Calculated properties

Calculations on a Ga atom (neighbours O at 1.80, 1.86 and 1.98 Å; H at 1.55 Å; nearest metal Zn at 2.77 Å; 1.55 Å from the defect) at an O vacancy holding one H (charge -1; as H on metal; the missing O was bonded to 2 Ga and 1 Zn; nearest metals Ga at 1.6 Å, Zn at 1.6 Å, Ga at 1.9 Å, Zn at 3.6 Å and Ga at 3.8 Å) in amorphous form of InGaZnO4 with HSE06 ΔSCF on r2SCAN geometries (remark: not checked against measurements; a learned potential made the glass; metals trap two of the electrons, and in HSE06 such forms are almost never as stable as charge +1; includes a lasting rearrangement of the glass; without the cell's charged background, about 0.2 eV higher per unit of positive charge) yield a core-level Ga 2p binding-energy shift (relative to its element's mean in the defect-free film) of -0.31 eV.